First-principles data

Formula, Method, net magnetic moment μ [Bohr magnetons per atom]
anti-CdCl2-type yttrium hypocarbide, MS2, 0.10